First-principles data

1. Y₂Ni₃AuSi₄ (P4̄m2): r2SCAN bulk resistivity times mean free path along the axis where the product is largest 21.4 ×10⁻¹⁶ Ω m²
2. YPuI₄ (P2/m): HSE06 calculated single-spin-channel band gap 3.75 eV
3. InSnF₇ (P2₁/c): r2SCAN Vzz(In) -3.85 ×10²¹ V/m², EFG asymmetry (In) 0.74, size of the In NMR quadrupolar coupling CQ 71.9 MHz, highest-frequency In NQR line 11.4 MHz, Vzz(Sn) -2.32 ×10²¹ V/m², EFG asymmetry (Sn) 0.56
4. CaLaY (I4mm): r2SCAN largest sphere-integrated spin magnetisation 0.06 μ_B
5. SrMn₂V₂O₈ (I4₁cd): r2SCAN+U first-neighbor distance r(V–O) 1.69 Å, first-neighbor distance r(Mn–O) 2.09 Å, first-neighbor distance r(Sr–O) 2.61 Å
6. TmPtGe2 (Immm): r2SCAN enthalpy of formation -0.90 eV/atom
7. Ti (P6₃/mmc): r2SCAN optical dielectric constant (real part, 633 nm) -0.05, imaginary part of the relative permittivity at 633 nm 21
8. Sr₃Pd₂As₄ (C2/m): r2SCAN average net Bader charge per Sr atom 1.44 e, average net Bader charge per Pd atom -0.64 e, average net Bader charge per As atom -0.76 e